DFT results

Q: What does r2SCAN+rVV10 give for a shorted capacitor of wurtzite Al0.67Sc0.33N (0001) between Pt(111) electrodes (8 cation planes thick, ordered alloy with zigzag chains of the rarer cation, fcc Pt strained to fit the film, abrupt single-domain model, polarized from bottom to top, with one added N atom in the layer of cation plane 4 from the bottom, one per 55 Å², neutral cell, planes counted from the interface that the polarization points away from) (remark: not checked against measurements)?
A: The average Bader charge of the cations in cation plane 1 is 2.23 e, the average Bader charge of the cations in cation plane 2 is 2.23 e, the average Bader charge of the cations in cation plane 3 is 2.23 e, the average Bader charge of the cations in cation plane 4 is 2.23 e, the average Bader charge of the cations in cation plane 5 is 2.23 e and the average Bader charge of the cations in cation plane 6 is 2.23 e.